Calculated properties

When Ti2AlB6 (space group P6/mmm, hexagonal) is calculated with r²SCAN, the interband contribution to ε2 at 3 eV is 13 and the interband contribution to ε2 at 5 eV is 8.6. When Ni3Ir (space group Cmmm, orthorhombic) is calculated with r²SCAN, the interband contribution to ε2 at 0.5 eV is 111, the interband contribution to ε2 at 0.75 eV is 75, the interband contribution to ε2 at 1 eV is 54, the interband contribution to ε2 at 1.25 eV is 40, the interband contribution to ε2 at 1.5 eV is 35 and the interband contribution to ε2 at 2 eV is 27. When Sc2Pt2Ga3Sn (space group Cm) is calculated with r²SCAN, the interband contribution to ε2 at 0.5 eV is 37, the interband contribution to ε2 at 0.75 eV is 23, the interband contribution to ε2 at 1 eV is 24, the interband contribution to ε2 at 1.25 eV is 28, the interband contribution to ε2 at 1.5 eV is 28 and the interband contribution to ε2 at 2 eV is 24. When LaMg4Pt2 (space group P42/mnm, tetragonal) is calculated with r²SCAN, the interband contribution to ε2 at 0.5 eV is 61, the interband contribution to ε2 at 0.75 eV is 43, the interband contribution to ε2 at 1 eV is 39, the interband contribution to ε2 at 1.25 eV is 33, the interband contribution to ε2 at 1.5 eV is 25 and the interband contribution to ε2 at 2 eV is 18. We ran r²SCAN on Sr2AuSi2 (space group C2/m) and found that its interband contribution to ε2 at 0.5 eV is 17, its interband contribution to ε2 at 0.75 eV is 13, its interband contribution to ε2 at 1 eV is 17, its interband contribution to ε2 at 1.25 eV is 13, its interband contribution to ε2 at 1.5 eV is 12 and its interband contribution to ε2 at 2 eV is 12. When ScZr2Rh5 (space group Pbam, orthorhombic) is calculated with r²SCAN, the interband contribution to ε2 at 0.5 eV is 63, the interband contribution to ε2 at 0.75 eV is 37, the interband contribution to ε2 at 1 eV is 32, the interband contribution to ε2 at 1.25 eV is 31, the interband contribution to ε2 at 1.5 eV is 30 and the interband contribution to ε2 at 2 eV is 25. When Y3BS2 (space group Fddd, orthorhombic) is calculated with r²SCAN, the interband contribution to ε2 at 0.5 eV is 27, the interband contribution to ε2 at 0.75 eV is 19, the interband contribution to ε2 at 1 eV is 15, the interband contribution to ε2 at 1.25 eV is 13, the interband contribution to ε2 at 1.5 eV is 11 and the interband contribution to ε2 at 2 eV is 7.5. When Hf2InB (space group P63/mmc, hexagonal) is calculated with r²SCAN, the interband contribution to ε2 at 3 eV is 13 and the interband contribution to ε2 at 5 eV is 8.6. We ran r²SCAN on Zr3RhCu2 (space group Cmmm, orthorhombic) and found that its interband contribution to ε2 at 0.5 eV is 72, its interband contribution to ε2 at 0.75 eV is 72, its interband contribution to ε2 at 1 eV is 52, its interband contribution to ε2 at 1.25 eV is 34, its interband contribution to ε2 at 1.5 eV is 23 and its interband contribution to ε2 at 2 eV is 14. We ran r²SCAN on CrCoAl5 (space group P4/mmm) and found that its interband contribution to ε2 at 0.5 eV is 30, its interband contribution to ε2 at 0.75 eV is 27, its interband contribution to ε2 at 1 eV is 23, its interband contribution to ε2 at 1.25 eV is 21, its interband contribution to ε2 at 1.5 eV is 21 and its interband contribution to ε2 at 2 eV is 17. When TiCu2Ga3 (space group Cmmm, orthorhombic) is calculated with r²SCAN, the interband contribution to ε2 at 0.5 eV is 36, the interband contribution to ε2 at 0.75 eV is 21, the interband contribution to ε2 at 1 eV is 22, the interband contribution to ε2 at 1.25 eV is 24, the interband contribution to ε2 at 1.5 eV is 18 and the interband contribution to ε2 at 2 eV is 21. When NbVSi2As2 (space group P4mm) is calculated with r²SCAN, the interband contribution to ε2 at 0.5 eV is 32, the interband contribution to ε2 at 0.75 eV is 20, the interband contribution to ε2 at 1 eV is 14, the interband contribution to ε2 at 1.25 eV is 16, the interband contribution to ε2 at 1.5 eV is 18 and the interband contribution to ε2 at 2 eV is 19. When Y2IrPtIn4 (space group Amm2, orthorhombic) is calculated with r²SCAN, the interband contribution to ε2 at 3 eV is 14 and the interband contribution to ε2 at 5 eV is 7.9. When Ti8FeRh3 (space group P4/mmm, tetragonal) is calculated with r²SCAN, the interband contribution to ε2 at 0.5 eV is 64, the interband contribution to ε2 at 0.75 eV is 54, the interband contribution to ε2 at 1 eV is 36, the interband contribution to ε2 at 1.25 eV is 35, the interband contribution to ε2 at 1.5 eV is 31 and the interband contribution to ε2 at 2 eV is 34. We ran r²SCAN on FePdAl2 (space group P4/mmm) and found that its interband contribution to ε2 at 0.5 eV is 31, its interband contribution to ε2 at 0.75 eV is 22, its interband contribution to ε2 at 1 eV is 21, its interband contribution to ε2 at 1.25 eV is 18, its interband contribution to ε2 at 1.5 eV is 17 and its interband contribution to ε2 at 2 eV is 20. We ran r²SCAN on Ba3ScTe2O9 (space group P-3m1, trigonal) and found that its interband contribution to ε2 at 0.5 eV is 0.00, its interband contribution to ε2 at 0.75 eV is 0.00, its interband contribution to ε2 at 1 eV is 0.00, its interband contribution to ε2 at 1.25 eV is 0.00, its interband contribution to ε2 at 1.5 eV is 0.31 and its interband contribution to ε2 at 2 eV is 1.2. We ran r²SCAN on Sr3Pd4Zn4 (space group I-43m, cubic) and found that its interband contribution to ε2 at 0.5 eV is 88, its interband contribution to ε2 at 0.75 eV is 40, its interband contribution to ε2 at 1 eV is 21, its interband contribution to ε2 at 1.25 eV is 35, its interband contribution to ε2 at 1.5 eV is 19 and its interband contribution to ε2 at 2 eV is 9.0. When Hf4ZrPd (space group P4/mmm, tetragonal) is calculated with r²SCAN, the interband contribution to ε2 at 0.5 eV is 81, the interband contribution to ε2 at 0.75 eV is 52, the interband contribution to ε2 at 1 eV is 50, the interband contribution to ε2 at 1.25 eV is 34, the interband contribution to ε2 at 1.5 eV is 28 and the interband contribution to ε2 at 2 eV is 20. We ran r²SCAN on Co5B2P (space group I4/mcm, tetragonal) and found that its interband contribution to ε2 at 3 eV is 12 and its interband contribution to ε2 at 5 eV is 9.1. When AuSn (space group Cmcm, orthorhombic) is calculated with r²SCAN, the interband contribution to ε2 at 0.5 eV is 50, the interband contribution to ε2 at 0.75 eV is 44, the interband contribution to ε2 at 1 eV is 50, the interband contribution to ε2 at 1.25 eV is 36, the interband contribution to ε2 at 1.5 eV is 23 and the interband contribution to ε2 at 2 eV is 11. We ran r²SCAN on ZrIrP (space group Pnma) and found that its interband contribution to ε2 at 3 eV is 19 and its interband contribution to ε2 at 5 eV is 11. When Ba2Au6ZnSn (space group C2/m, monoclinic) is calculated with r²SCAN, the interband contribution to ε2 at 0.5 eV is 74, the interband contribution to ε2 at 0.75 eV is 54, the interband contribution to ε2 at 1 eV is 39, the interband contribution to ε2 at 1.25 eV is 27, the interband contribution to ε2 at 1.5 eV is 21 and the interband contribution to ε2 at 2 eV is 15. We ran r²SCAN on Y2Ni4GeSi3 (space group P-4m2, tetragonal) and found that its interband contribution to ε2 at 0.5 eV is 57, its interband contribution to ε2 at 0.75 eV is 34, its interband contribution to ε2 at 1 eV is 26, its interband contribution to ε2 at 1.25 eV is 18, its interband contribution to ε2 at 1.5 eV is 14 and its interband contribution to ε2 at 2 eV is 13. We ran r²SCAN on Pu2C3 (space group I-43d, cubic) and found that its interband contribution to ε2 at 0.5 eV is 50, its interband contribution to ε2 at 0.75 eV is 46, its interband contribution to ε2 at 1 eV is 29, its interband contribution to ε2 at 1.25 eV is 23, its interband contribution to ε2 at 1.5 eV is 19 and its interband contribution to ε2 at 2 eV is 15. When Ta3B4 (space group Immm, orthorhombic) is calculated with r²SCAN, the interband contribution to ε2 at 0.5 eV is 57, the interband contribution to ε2 at 0.75 eV is 41, the interband contribution to ε2 at 1 eV is 34, the interband contribution to ε2 at 1.25 eV is 26, the interband contribution to ε2 at 1.5 eV is 22 and the interband contribution to ε2 at 2 eV is 18. When NiRh6Pt (space group P4/mmm, tetragonal) is calculated with r²SCAN, the interband contribution to ε2 at 3 eV is 16 and the interband contribution to ε2 at 5 eV is 4.3. We ran r2SCAN+rVV10 on Ba3Au4As4 (space group C2/m, monoclinic) and found that its interband contribution to ε2 at 3 eV is 9.8 and its interband contribution to ε2 at 5 eV is 7.6. When Ba2LaAu6 (space group P6/mmm, hexagonal) is calculated with r²SCAN, the interband contribution to ε2 at 3 eV is 5.6 and the interband contribution to ε2 at 5 eV is 6.2. We ran r²SCAN on CaAuIn4 (space group Cmcm, orthorhombic) and found that its interband contribution to ε2 at 0.5 eV is 103, its interband contribution to ε2 at 0.75 eV is 67, its interband contribution to ε2 at 1 eV is 51, its interband contribution to ε2 at 1.25 eV is 47, its interband contribution to ε2 at 1.5 eV is 39 and its interband contribution to ε2 at 2 eV is 25. We ran r²SCAN on Ti2Cu4Zn3 (space group P-3m1, trigonal) and found that its interband contribution to ε2 at 3 eV is 12 and its interband contribution to ε2 at 5 eV is 11. When La2Zn5Si (space group Cmcm, orthorhombic) is calculated with r²SCAN, the interband contribution to ε2 at 0.5 eV is 74, the interband contribution to ε2 at 0.75 eV is 40, the interband contribution to ε2 at 1 eV is 29, the interband contribution to ε2 at 1.25 eV is 26, the interband contribution to ε2 at 1.5 eV is 25 and the interband contribution to ε2 at 2 eV is 23. When LaPdIn6 (space group P4/mmm) is calculated with r²SCAN, the interband contribution to ε2 at 0.5 eV is 68, the interband contribution to ε2 at 0.75 eV is 44, the interband contribution to ε2 at 1 eV is 32, the interband contribution to ε2 at 1.25 eV is 32, the interband contribution to ε2 at 1.5 eV is 27 and the interband contribution to ε2 at 2 eV is 29.